r2SCAN+rVV10 run on one H atom on free-standing graphene with a six-atom hole (one ring) whose 6 rim atoms each carry one H, translocation transition state (remark: changing places with one of the sheet's atoms may be far easier; changing places with one of the sheet's atoms is probably far easier) finished: net spin magnetisation = 1 Bohr magnetons
ωB97M-V/C-PCM//B3LYP-D4 run on Ti-O cleavage by aqueous HO2⁻ (O-O bond preserved) in a Ti(OH)3-OTi(OH)3 cluster representing TiO2, 1 M etchant, 3 more waters treated explicitly, bond from the metal to the incoming group forms first (remark: this method missed its lab check; the change with temperature is unreliable; the metal has fewer neighbors than in many solids, so may react far more easily than its film; the metal may hold too few waters; ωB97M-V's barriers on metals are below measured ones; forms with a further bridge, which can be much lower, were left out) finished: log10(k_Eyring/s⁻¹) per bond at 80 °C with 1 mol/L etchant = 7.6
DFT-r2SCAN run on HfO2 (Pca21), Mg on Hf's site next to interstitial H, charge -1, C1 symmetry, local vibrational mode: the highest of 2, mainly a stretch of O-H finished: deuterium isotopic shift Δν in the harmonic approximation (D substituted for the defect H) = -995.6 1/cm, ν(H)/ν(D) (harmonic, H → D at the defect) = 1.376, ¹⁶O → ¹⁸O isotope shift of the harmonic frequency for an O atom 0.97 Å from the defect H atom = -11.3 1/cm
rev-vdW-DF2 run on reaction Mo((CH3)3CN)2(N(CH3)2)2* → Mo((CH3)3CN)2(CH3NCH2)(N(CH3)2)* + H* on Mo(110) precovered with 14.3 Al per nm², periodic surface cell of 1.75 square nanometres finished: length of the breaking C-H bond in the transition state = 1.48 Å, magnitude of the TS imaginary frequency with the slab atoms held fixed = 1198 1/cm, transition-state net Bader charge of the adsorbate = -2.80 e, zero-point vibrational energy correction to the forward reaction barrier = -0.22 eV
DFT-HSE06 run on In3AlAs4 (P-43m), Ar_i defect, chemically ordered alloy, elemental reservoirs (Δμ_i = 0 for all species) (remark: a lower state may be missing; not checked against measurements) finished: formation energy ΔE_f with the Fermi level at the center of the bandgap = 3.66 eV, energetically most favorable charge state, Fermi level halfway between VBM and CBM = 0.00 e, formation energy in the +2 charge state with the Fermi level at the valence band maximum = 3.20 eV, formation energy in the 0 charge state with the Fermi level at the valence band maximum = 3.66 eV
DD-PBE0 on HSE06 geometries run on rutile stannic oxide (P4_2/mnm), Ga_Sn–Vac_O complex, charge +2, spin 1/2, about Cs symmetry, nucleus: Sn with 6 O at 2.04 to 2.10 Å, 4.85 Å from the atom with the most spin, mean of 2 alike (remark: the isotropic part lacks core polarization) finished: ¹¹⁹Sn isotropic hyperfine parameter = 12.2 MHz, A_dip(¹¹⁹Sn) (A∥ = A_iso + 2A_dip) = -0.68 MHz
r2SCAN with HSE06 band edges run on ordered inverse spinel zinc orthostannate (P4_122), Pd_Zn defect, at the 4a Wyckoff position, CN = 6 (O), d_avg = 2.13 Å, growth conditions most favourable for incorporation, Δμ(Pd) = -0.08 eV, Δμ(Zn) = -2.18 eV, zero = pure element (remark: not checked against measurements) finished: formation energy in the +2 charge state with the Fermi level at the valence band maximum = -3.06 eV, formation energy in the +1 charge state with the Fermi level at the valence band maximum = -1.25 eV, formation energy in the 0 charge state with the Fermi level at the valence band maximum = 1.55 eV, formation energy ΔE_f with the Fermi level at the center of the bandgap = 0.21 eV
ωB97M-V//r2SCAN+rVV10 run on fluorinated α-phase Al2O3(0001) with 10.2 F per square nanometre, reaction Al* + F* + Al(CH3)3(g) → Al(CH3)* + AlF(CH3)2(g) at a top Al atom (originally bonded to 3 F and 3 O), rebuilt surface, 1.37 nm² simulation cell (remark: not checked against measurements; a state may be metastable; the surface has many rebuilt forms, and lower ones may exist) finished: ligand uptake energy (negative = exothermic) = -0.17 eV
LAK on r2SCAN geometries run on amorphous Ga-Zn oxide (Ga:Zn = 1:2), Ga atom (neighbours O at 1.84, 1.87, 1.88 and 1.88 Å; nearest metal Zn at 2.87 Å; 2.49 Å from the defect) at interstitial H (charge +1; as a hydroxyl; nearest metals Zn at 2.3 Å, Zn at 2.4 Å, Ga at 2.5 Å, Zn at 2.8 Å and Zn at 3.0 Å) (remark: such values missed their lab check; a learned potential made the glass; the sign means little, as η is near 1) finished: quadrupole interaction constant C_Q of the ⁷¹Ga nucleus = -13.0 MHz, electric-field-gradient (EFG) asymmetry η = 1
ωB97M-V/SMD//B3LYP-D4 run on reaction in water in which H2O2, acting with HF, oxidizes the Si–Ge bond of Si(GeH3)3-GeH3 (a molecular model of SiGe), 3 additional explicit water molecules, 1 M preassociated etchant, single-step oxidation (remark: this method missed its lab check; the change with temperature is unreliable; ωB97M-V's barriers for Ge and SiGe are far above those from measured etch rates) finished: ΔG‡(80 °C, largest rise from reactants or any earlier minimum) = 158.3 kJ/mol, log10 of the pseudo-first-order Eyring rate constant per bond in s⁻¹ at 80 °C and 1 mol/L preassociated etchant = -10.5
HSE06 on r2SCAN geometries run on amorphous oxide of In and Ga in the atomic ratio 1:2, O atom (bonded to 1 In and 3 Ga; 2.82 Å from the defect) at an O vacancy (charge 0; the missing O was bonded to 2 In and 2 Ga; nearest metals In at 1.8 Å, Ga at 2.1 Å, Ga at 2.1 Å, In at 2.6 Å and Ga at 3.3 Å) (remark: such values missed their lab check; a learned potential made the glass) finished: NQCC C_Q for ¹⁷O = -3.69 MHz
TASK on r2SCAN+rVV10 geometries run on MFM capacitor at 0 V (ferroelectric: Pca21 Hf0.5Zr0.5O2 (111), both electrodes: Rh (111)), 6 cation planes thick, ordered alloy, fcc Rh strained to fit the film, abrupt single-domain model, polarization counted from cubic fluorite, with 1/2 O removed for each outermost cation at its top interface, polarized away from the top interface (remark: the same calculation in HSE06 missed its lab check) finished: Φ_n (P pointing away from the interface) = 2.15 eV, electron Schottky barrier height with polarization pointing toward the interface = 2.54 eV, Φ_p (P pointing away from the interface) = 3.16 eV, hole SBH at the interface on the head side of the polarization vector = 2.76 eV
PW6B95-D3(BJ)//ωB97X-D3(BJ) run on post-reaction complex of the ligand exchange SnHCl3 + AlH3 → SnH2Cl2 + AlH2Cl in the gas phase, singlet spin state (remark: not checked against measurements) finished: H − H(separated reactants) at 298 K = -147.1 kJ/mol
r2SCAN molecular dynamics run on reconstructed a-InGaZnO4 surface with OH, where F has displaced OH at 1.7 per square nanometre, recoil ejection of F from the surface, 5.819 eV F recoil perpendicular to and away from the surface, site 0.55 Å below the outermost atom, 1 F–In surface bond, cell area 1.16 nm², 0 K, one run (remark: the fragment may still share charge with the slab where its flight was stopped; a learned potential made the glass) finished: surface-normal KE of F (t = 7.16 fs) = 5.09 eV, surface-normal KE of F (t = 15.04 fs) = 3.95 eV, surface-normal KE of F (t = 22.36 fs) = 3.12 eV, surface-normal KE of F (t = 32.86 fs) = 2.34 eV, surface-normal KE of F (t = 43.36 fs) = 1.90 eV, surface-normal KE of F (t = 55.36 fs) = 1.61 eV
DFT-PBEsol run on otherwise H-saturated Si(110) surface, band of the Si-H stretch of SiH bonded to three Si (2 modes per cell) beside the reacting site before the step PH3(g) → PH2* + H* (at two bonded surface atoms (bare Ge and bare Ge)), slab model with a cell area of 1.3 nm² (remark: not checked against measurements) finished: per-cell infrared absorption intensity for light polarized normal to the surface = 18 km/mol
r2SCAN+rVV10 run on W(110), with half a layer of O in threefold hollows (2×1), after adsorbing 10.6 F per nm², removal of one surface atom as WO2F2(g), 1.13 nm² cell (remark: not checked against measurements; a rebuilt layer, which a real surface needn't reach; an upper bound) finished: energy of removal at the most favourable site found, using surface ligands where any are needed = 3.41 eV